Computed values

ωB97M-V/SMD//B3LYP-D4 predicts that the aqueous cleavage of the In-O bond of In(OH)2(H2O)-OGa(OH)2(H2O) (a cluster model of an oxide of In, Ga, Zn or Sn, such as IGZO or ITO) by HF (1 M etchant, 3 more waters treated explicitly, bond from the metal to the incoming group forms first) (remark: this method missed its lab check; includes the metal's uptake of water; the metal may hold too few waters; forms with a further bridge, which can be much lower, were left out) has an electronic energy of the reactant complex relative to the isolated reactants of -134.7 kJ/mol, an electronic energy of the first transition state relative to the separated reactants (In-F forms and In-O breaks) of -104.1 kJ/mol, an electronic energy of the intermediate (bond intact, new non-water ligand on the metal) relative to separated reactants of -147.3 kJ/mol, a relative electronic energy of TS2 (In-O scission, separated reactants as zero) of -102.4 kJ/mol and an electronic energy of the product complex relative to the isolated reactants of -125.3 kJ/mol. GGA-PBEsol predicts that wurtzite AlN with Lu on 8.33% of the cation sites ((0001) film at -1% biaxial strain, one quasi-random Al44Lu4N48 cell, uniform polarization reversal through the layered hexagonal structure) (remark: not checked against measurements) has a ΔE_sw (switching barrier) of 440.1 meV per formula unit, an E_reversed − E_initial (dopants fixed in place) of 0.2 meV per formula unit and a c-axis spontaneous polarization, half the polarization change on switching of 132.3 μC/cm². HSE06 ΔSCF on r2SCAN+rVV10 geometries predicts that a C atom (in CH3S; bonded to 3 H and S) of reacted MeSH (split into CH3S (on Zr) and H (on O)) on OH-terminated m-ZrO2(-111) (4.5 bridging OH nm⁻²) (adsorbate coverage of 0.75 per nm²) (remark: not checked against measurements; other products may be lower) has a core-level C 1s binding-energy shift (relative to C bonded to 3 H and S in gaseous MeSH) of -2.14 eV. r2SCAN with half a core hole gives an O atom (neighbours Ga at 1.82 Å (which has 3 O), Ga at 1.89 Å (4 O), In at 2.22 Å (5 O); 2.98 Å from the defect) at an O vacancy (charge +2; the missing O was bonded to 1 Ga and 2 Zn; nearest metals Ga at 2.5 Å, Zn at 2.8 Å, Zn at 2.9 Å, In at 3.0 Å and Ga at 3.7 Å) in low-density non-crystalline InGaZnO4 (mass density 4.75 g/cm³) (broadened by 1 eV, energy scale aligned to the experimental peak of ZnO) (remark: such values missed their lab check; a learned potential made the glass) an O K-edge onset energy (σ = 0.25 Mb) of 531.56 eV, an E_centroid (O K-edge XAS, 528–548 eV) of 538.82 eV, an energy position of peak 1 of 5 in the O K-edge X-ray absorption near-edge structure of 533.3 eV, an O K-edge NEXAFS peak energy (2nd peak out of 5) of 535.1 eV, an O K-edge absorption peak energy (3rd of 5 peaks) of 536.5 eV and an O K-edge XAS peak position (4th of 5 peaks) of 539.5 eV. PBEsol (partly with r2SCAN force constants) + T-matrix and Boltzmann transport predicts that interstitial Ni in BN (F-43m) (zero net charge) (remark: the same calculation in r2SCAN missed its lab check; rough, as it's largely extrapolated to long waves; rough, as a distortion around the defect is nearly unstable) has a κ_lat(300 K) at a defect concentration of 1×10²¹ cm⁻³ of 42.4 W/m·K. optB88-vdW//rev-vdW-DF2 predicts that C2H2(ads) → CHC(ads) + H(ads) on Si-terminated tetragonal WSi2(112) (remark: the same calculation in rev-vdW-DF2 missed its lab check) has an activation barrier relative to the adsorbed reactant of 0.91 eV and an apparent activation barrier, referenced to the gas-phase reactant of -1.26 eV. optB88-vdW//rev-vdW-DF2 predicts that the surface step Mo(CH3)F5* + H* → MoF5* + CH4* on the (321) face of molybdenum (remark: this method puts whole depositions too far uphill) has an energy of reaction with all species adsorbed separately of -0.76 eV. rev-vdW-DF2//r2SCAN+rVV10 gives the reaction SiH2Cl2(g) → SiH2Cl* + Cl* (dissociative adsorption) at two neighbouring atoms of a step's edge (bare C and bare C) on otherwise H-terminated 4H-SiC(0001) with bilayer steps (lateral cell area of 2.62 nm²) (remark: not checked against measurements) a binding energy before reaction (negative if bound) of -0.34 eV and a reaction energy ΔE, separated reactants → product of -1.80 eV. r²SCAN gives wurtzite Zn0.67Mg0.33O doped with Sn (4.17% of cation sites), charge-compensated by cation vacancies (4.17% of cation sites) (σ = 0, monodomain, single SQS configuration, Zn28Mg16Sn2O48) (remark: not checked against measurements) a piezoelectric tensor element e31 of -0.48 C m⁻², a piezoelectric tensor element e15 of -0.37 C m⁻² and a piezoelectric modulus e31,f of a laterally clamped film of -2.39 C m⁻². LAK on r2SCAN geometries gives an O atom (bonded to 1 In and 2 Zn; 3.45 Å from the defect) at an O vacancy holding one H (charge +1; as H on metal; the missing O was bonded to 1 Ga and 2 Zn; nearest metals Ga at 1.8 Å, Zn at 2.0 Å, Zn at 2.3 Å, Zn at 2.9 Å and Zn at 3.2 Å) in amorphous In-Ga-Zn-O (In:Ga:Zn = 5:1:3) (remark: such values missed their lab check; a learned potential made the glass) a nuclear quadrupole coupling constant C_Q of ¹⁷O of -1.89 MHz. RPBE on rescaled r2SCAN geometries gives the Si-Si pair (Si on Cu's site) in Cu (Fm-3m) (108-site supercell, 5.08 Å apart, on lattice sites 5.05 Å apart, sharing 1 host neighbour) (remark: the same calculation in r2SCAN missed its lab check on indium's pairs in Cu and Ag; may not be converged with the k-mesh) an E_b (positive if bound) of 0.019 eV. ωB97X-D3(BJ) predicts that gaseous Mo(cod)(CO)2⁻ (doublet, anion of: dicarbonyl(1,5-cyclooctadiene)molybdenum) has a net Hirshfeld charge on the Mo atom of 0.32 e, a Hirshfeld charge on the 1,5-cyclooctadiene ligand of -0.71 e, a lowest carbonyl ligand Hirshfeld charge q(CO) of -0.37 e, a maximum Hirshfeld partial charge among the CO ligands of -0.24 e, a net Hirshfeld spin population at the Mo site of 0.40 and a Hirshfeld spin population on the 1,5-cyclooctadiene ligand of 0.33.